DFT results

rutile SnO2 in P42/mnm / MACE-MPA-0 (machine-learned potential) / ΔE relative to Fddd: -390.3 meV per atom
TaSi2 in Fm-3m / MACE-MPA-0 (machine-learned potential) / ΔE relative to Fddd: 954.2 meV per atom
α-cristobalite SiO2 / BKS (force field) / ΔE relative to Fddd: 28.27 meV per atom